Calculated properties

Crystal, Symmetry, Case, Functional, Remark, Result
hexagonal La₂O₃, -, "Co_La, μ_tot(q = -1) = 3 μB, μ_tot(q = -2) = 2 μB, q = -1 in a metastable atomic configuration", DD-r2SCAN, it has rearranged away from the named sites; one vibration describes it poorly; such values missed their lab check, "Huang Rhys factor (charge -1, from the geometry of charge -2) 51; effective phonon energy (charge -1, along the -1/-2 configuration coordinate) 32 meV; effective phonon energy (charge -2, along the -1/-2 configuration coordinate) 16 meV"
bare Mo(110), -, "band of the symmetric Mo-F stretch of F bonded to three Mo (3 modes per cell) at the reacting site after the step WF4* → WF3* + F* (earlier: WF6 dissociates at its bond to F, then the fragment gives F to the face), 1.1 nm² cell", r2SCAN+rVV10, such values missed their lab check in r2SCAN+rVV10; the product may have lower forms, harmonic wavenumber (intensity-weighted mean) 428 cm-1
the aqueous oxidation of the Si-H bond of SiH2(GeH3)-H (a cluster model of SiGe) by H2SO5, -, "3 further explicit waters, etchant at 1 mol/L, its parts already together, one-step oxidation", ωB97M-V/SMD//B3LYP-D4, this method missed its lab check, electronic energy of the reactant complex relative to the separated reactants -16.2 kJ/mol; electronic energy of the product complex relative to the separated reactants -459.9 kJ/mol
added Ti atom in a-NbN, -, "inserted into the largest voids, then relaxed, average over sites", PBEsol on r2SCAN geometries, "the same calculation in r2SCAN missed its lab check; a learned potential made the glass; some hops end in hardly any well; an estimate, as the glass settled further at some sites; the glass settled further at some sites; single hops understate the barrier to diffusion", solution energy at the easiest hop's saddle (against bulk Ti) -0.23 eV
amorphous HfO2 between Ti3AlC(001) electrodes, -, O atom (bonded to 1 Ti at 2.04 Å and 2 Hf at 2.04 to 2.08 Å; 2.4 Å from the defect's centre; 2.2 Å into the amorphous HfO2 from the electrode's outer plane) at interstitial H (0.9 Å outside the electrode's outer plane) in a stack, DFT-r2SCAN, one small model of the interface; the stack's own moments are left out, Bader charge of O (ground state) -1.38 e; gain of electrons on the atom with a core hole (in the bands within about 1 eV of the Fermi level) 0.00
RuO₄/α-cristobalite SiO₂(101) with 4.9 F nm⁻², -, 0.61 intact molecules per nm², r2SCAN+rVV10, not checked against measurements, adsorption energy (negative if bound) -0.38 eV
"(001) face of monoclinic HfO₂, reconstructed while bare and then modified by replacing O with 2 Cl at 5.7 per nm²", -, "recoil ejection of HfCl2 from the surface, single trajectory, 3.963 eV kick to the whole HfCl₂ group along the outward normal (1 Hf-O and 2 Hf-Cl surface bonds, Hf 1.98 Å below the topmost atom), 1.06 nm² surface cell at 0 K", r2SCAN molecular dynamics, "may be off, as the trajectory didn't conserve energy well", angle of its flight from the normal (as the HfCl4 comes clear) 43 degrees; kinetic energy of its lateral motion (as the HfCl4 comes clear) 0.17 eV; kinetic energy of its rotation and vibration (as the HfCl4 comes clear) 0.15 eV; kinetic energy of the slab (as the HfCl4 comes clear) 0.68 eV; largest displacement in the slab (as the HfCl4 comes clear) 0.26 Å
Al(dmap)I adsorbed on Al-terminated NiAl(100), -, dmap: 1-dimethylamino-2-propoxide, rev-vdW-DF2, "this method missed its lab check; some starts fell apart, so it may be short-lived", "formation energy (against Al(s), CH4(g), H2O(g), NH3(g), HI(g) and H2(g)) -0.23 eV"
beta-Si₃N₄ (0001) (clean surface), -, "C atom (bonded to 2 O, and to N of the surface) of intact adsorbed CO2, coverage = 0.67/nm2", HSE06 ΔSCF on r2SCAN+rVV10 geometries, "not checked against measurements; the surface is metastable, as it has a lower form; less sure, as electrons probably drifted into a level that the hole pulls down", core-level C 1s binding-energy shift (relative to C bonded to 2 O in gaseous CO2) -1.96 eV
Ge, -, "In_Ge–N_Ge complex, at the measured lattice, charge -1, spin 1/2, about C3v symmetry, nucleus: Ge with 1 N at 2.06 Å and 3 Ge at 2.49 to 2.51 Å, with the most spin, mean of 3 alike", DFT-HSE06, the cell is far too small for this state; sensitive to the k-mesh, net spin on the atom (in its Voronoi cell) 0.078 electrons; net s spin on the atom (in its PAW sphere) 0.018 electrons; net p spin on the atom (in its PAW sphere) 0.023 electrons; net d spin on the atom (in its PAW sphere) 0.002 electrons
Ru, P6₃/mmc, "interstitial N paired with Mo substituting for Ru, supercell of 96 sites, pair distance 4.28 Å, 1 shared host neighbour, N with 6 neighbouring Ru", DFT-r2SCAN, -, shortest N-Ru distance 1.99 Å
clean GaAs(110), -, "surface Ga atom (bonded to 3 As, and to N of the adsorbate; 0.2 Å below the adsorbate-free surface's top heavy atom) beside the adsorbed product of the step N2H4 → NHNH2* + H* (N2H4 dissociates at a bond to H), coverage = 0.74/nm2", PBEsol ΔSCF on r2SCAN+rVV10 geometries, "its lab check passed, but had no case like this; the product may have lower forms", core-level Ga 2p3/2 binding-energy shift (relative to the substrate's own line) -0.04 eV
Ga₂O₃ (amorphous), -, "O atom (neighbours Ga at 1.81 Å (which has 4 O), Ga at 1.84 Å (4 O), Ga at 2.16 Å (5 O)), no defects, quench #7, broadening = 1 eV, energy calibrated to expt. ZnO peak", LAK with a full core hole on r2SCAN geometries, such values missed their lab check; a learned potential made the glass, onset of the O K-edge absorption (where the cross-section reaches 0.25 Mb) 532.17 eV; centroid of the O K-edge absorption (over 528 to 548 eV) 538.97 eV; peak energy of the O K-edge absorption (1st of 3 peaks) 533.7 eV; peak energy of the O K-edge absorption (2nd of 3 peaks) 539.9 eV; peak energy of the O K-edge absorption (3rd of 3 peaks) 545.5 eV
amorphous-phase ZrF₄, -, "reaction Zr(OCH3)* + F* + Si(CH3)3(OCH3)(g) → Zr(OCH3)2* + SiF(CH3)3(g) at a top Zr atom (originally bonded to 6 F), surface area of 1.39 nm² per cell", ωB97M-V//r2SCAN+rVV10, not checked against measurements; one site of one small amorphous model, reaction energy of the ligand's uptake -0.29 eV
clean GaP(110), -, "etch step *Ga + *PH2 + HBr(g) → *Ga-Br + PH3(g) (HBr turning PH2 into PH3; once the site has reacted with 2 HBr), surface area of 1.25 nm² per cell", rev-vdW-DF2//r2SCAN+rVV10, not checked against measurements, "adsorption energy before reaction (negative if bound) -0.49 eV; reaction energy (from the separated reactants to the separated products) 0.39 eV; reaction energy (from the separated reactants to the separated products, at the best site found) -0.89 eV; reaction energy (from the separated reactants to the adsorbed products, before desorption) -0.44 eV"
amorphous Al₂O₃ (bare surface), -, "one impact of a neutral 35 eV Ar atom, normal incidence, aimed 0.1 Å from the highest atom (O), path passing 0.10 Å from O at the top and 1.49 Å from Al 0.5 Å below the top, slab at 0 K", RPBE on r2SCAN geometries, "not checked against measurements; one trajectory, not a mean; a learned potential made the glass", "lasting energy change (of the relaxed slab and whatever left it, at rest, over the untouched slab and the free projectile) 1.81 eV"
B diffusion along the Σ3(112)[11̄0] symmetric tilt GB in fcc Rh, -, -, DFT-r2SCAN, this method missed its lab check, energy of the substitutional B above the most stable state of B there 1.23 eV; energy of the interstitial B above the most stable state of B there 0.00 eV
product complex of the gas-phase protolysis Rh(EtCp)(chd) + HI → Rh(chd)I + EtCpH, -, "singlet; EtCpH: 1-ethylcyclopentadiene, chd: 1,3-cyclohexadiene", PBE0-D3(BJ)//ωB97X-D3(BJ), not checked against measurements, enthalpy at 298 K relative to the separated reactants -57.0 kJ/mol
(2×1)-reconstructed Si(100) surface with each dimer atom capped by a single H, -, "etch step H2O2(g) → H2O (near the surface, with no covalent bond to it) + O (on the site's neighbour Si and a further Si), with the surface's Si-Si and As-Si parted (the first reaction of H2O2 near the Si-Si back bond of (*Si)2(*SiH)SiH; doped with As; As in place of a subsurface Si, two bonds from the site), simulation cell of 1.18 nm²", transition-state theory on r2SCAN+rVV10, "this method missed its lab check on barriers; a state is metallic, and so sensitive to the k-mesh; another bond may react more easily; for very heavy doping, and the dopant's effect is uncertain by about 0.1 eV", "log10 of the rate of crossing the barrier in s⁻¹ (from the gas at 1 Torr, per free site, 600 °C) 4.8; log10 of the rate constant of crossing the barrier in s⁻¹ (from the adsorbed state, 25 °C) 11.0"
antipolar orthorhombic (Pbca) Hf0.5Zr0.5O2 with Lu on 6.25% of the cation sites and compensating vacancies on 1.56% of the O sites, -, "clamped to the polar phase's (001) plane at -2% biaxial strain, in its own lowest orientation, one quasi-random Hf15Zr15Lu2O63 cell", r2SCAN+rVV10, -, effective coordination number of Lu 6.4; mean bond length of Lu 2.217 Å; effective coordination number of Hf 6.8; mean bond length of Hf 2.132 Å; effective coordination number of Zr 6.7; mean bond length of Zr 2.145 Å
amorphous In-Zn-O with In:Zn = 1:5, -, "Zn atom (bonded to 4 O at 1.95 to 2.05 Å), no defects, quench #6", DFT-r2SCAN, such values missed their lab check; a learned potential made the glass, quadrupole coupling C_Q of ⁶⁷Zn 15.5 MHz; field-gradient asymmetry η 0.74
α-SnO, -, "Y_Sn, charge state +1", DFT-r2SCAN, such values missed their lab check, initial-state O 1s binding-energy shift from the perfect crystal (mean over 4 atoms 2.2 Å from the defect's centre) 0.06 eV
interstitial H near the interface of HfO2/SiO2 on Si(001), -, "2.8 Å into the amorphous SiO2 from interface 3, the second interface of SiO2 with HfO2, bonded to 1 O at charge +1, bonded to 1 Si at charge -1", TASK, one site in one model; shallow levels aren't counted; includes a wider rearrangement of the stack; its rebonding leaves an atom further out short of a bond, stable charge with the Fermi level at the VBM of Si 1 e; stable charge with the Fermi level at the CBM of Si -1 e
H₃O⁺-mediated Ge–Se bond hydrolysis in GeH₂(OH)–SeGeH₃ (GeSe cluster model) in aqueous solution, -, "associative pathway, 3 additional explicit waters, etchant concentration 1 mol/L", PBE0-D3(BJ)/SMD//B3LYP-D4, "this method missed its lab check; the vibrations don't confirm a saddle; probably too high, as the hydronium must stay beside the bond", "Gibbs energy of the second transition state relative to the separated reactants (Ge-O forms, 25 °C) 101.2 kJ/mol"